Calculations on C2H4/Mo(110) with r²SCAN+rVV10//rev-vdW-DF2 (remark: the same calculation in rev-vdW-DF2 missed its lab check) yield an adsorbate binding energy (negative = attractive) of -2.04 eV and an E_f (vs. CH4(g), H2(g)) of 0.58 eV.
With ωB97X-D3(BJ), we obtain for gaseous TeO(OH)⁻ (singlet, anion of: hydroxooxotellurium) a harmonic wave number ν̃ of vibration 1 of 6 in order of increasing energy of 194 cm⁻¹, a harmonic wave number ν̃ of vibration 2 of 6 in order of increasing energy of 317 cm⁻¹, a harmonic wave number ν̃ of vibration 3 of 6 in order of increasing energy of 525 cm⁻¹, a harmonic wave number ν̃ of vibration 4 of 6 in order of increasing energy of 775 cm⁻¹, a harmonic wave number ν̃ of vibration 5 of 6 in order of increasing energy of 940 cm⁻¹ and a harmonic wave number ν̃ of vibration 6 of 6 in order of increasing energy of 3877 cm⁻¹.
With HSE06 on r²SCAN geometries, we obtain for an O atom (neighbours Ga at 1.80 Å (which has 3 O), Zn at 1.89 Å (4 O), In at 2.05 Å (6 O); 2.61 Å from the defect) at an O vacancy (charge +1; the missing O was bonded to 2 In and 1 Ga; nearest metals Ga at 1.8 Å, In at 2.0 Å, In at 2.5 Å, Ga at 3.5 Å and In at 3.5 Å) in amorphous InGaZnO4 (cooled at 270 K/ps) (remark: not checked against measurements; a learned potential made the glass; this form is never the stable one in HSE06) an A_iso(¹⁷O) of -59.0 MHz, a smallest-magnitude principal value of the ¹⁷O hyperfine tensor of -45.4 MHz, a principal ¹⁷O hyperfine coupling constant of intermediate magnitude of -46.5 MHz and a ¹⁷O hyperfine principal value (largest in magnitude) of -85.2 MHz.
With r²SCAN, we obtain for a Ga atom (bonded to 4 O; 3.13 Å from the defect) at an O vacancy holding one H (charge +1; as H on metal; the missing O was bonded to 1 In and 2 Ga; nearest metals Ga at 1.7 Å, In at 2.0 Å, Ga at 2.8 Å, Ga at 2.9 Å and Ga at 3.3 Å) in amorphous multicomponent oxide with In, Ga and Zn cations in a mole ratio of 2:3:1 (remark: not checked against measurements; a learned potential made the glass; without the cell's charged background, about 0.2 eV higher per unit of positive charge; with the core hole its sign may differ) an initial-state Ga 1s core-level binding energy shift relative to the Ga average in the defect-free film of 0.34 eV and an initial-state gallium 1s core-electron binding energy minus that of the same atom without the defect of 0.05 eV.
Calculations on an unsupported (001) nanosheet comprising 8 cationic layers of orthorhombic Pca21-HfO2 (polar axis c, with 1 × (OH⁻ added on the positive face and H⁺ added on the negative face) per 26 Å² cell) with one-shot HSE06 on r²SCAN+rVV10 orbitals and geometries (remark: not checked against measurements; rough, as the bare film leaves this phase) yield a total-energy change per pair of compensating surface charges, relative to the bare film, with H2O consumed (negative if favored) of -0.072 eV.
With r²SCAN+rVV10, we obtain for the etch step (*Si)3Si• + CH3Cl(g) → (*Si)3SiCl + CH3(g) (the dangling bond taking Cl from CH3Cl) on mono-F-terminated Si(111), one F per top-layer Si (1.15 nm² cell) a zero-point vibrational energy correction to the barrier from the adsorbed state of -0.06 eV, a ΔZPE of the transition state relative to the separated reactants of -0.04 eV, a ΔZPE of adsorption before reaction of 0.03 eV and a difference in zero-point vibrational energy between the separated products and the separated reactants of -0.17 eV.
Calculations on tetrakis(dimethylamido)hafnium adsorbed on a full inhibitor layer of methoxytrimethylsilane (bound by SiMe3(OMe) → SiC4H11O* + ½ H2; 2.7 per nm²), less one molecule per cell, on clean W(110) surface (1.48 nm² cell) with transition-state theory on optB88-vdW//r²SCAN+rVV10 (remark: not checked against measurements; its electronic state is in doubt; with estimated vibrations) yield an Arrhenius parameter Ea of molecular desorption at 250 °C of 1.20 eV, a base-10 logarithm of the rate constant for desorption of the intact molecule in s⁻¹ at 150 °C of 4.8, a base-10 logarithm of the rate constant for desorption of the intact molecule in s⁻¹ at 250 °C of 7.6 and a base-10 logarithm of the rate constant for desorption of the intact molecule in s⁻¹ at 350 °C of 9.4.
With r²SCAN+rVV10, we obtain for GeCl4 adsorbate on a hydroxylated monoclinic ZrO2(-111) surface with a bridging OH coverage of 4.5 per nm² (coverage 0.75 per nm², intact) (remark: a bond of the surface opens) a Bader net charge on the adsorbed molecule or its fragments of -0.26 e and a vacuum level shift upon adsorption of 1.01 eV.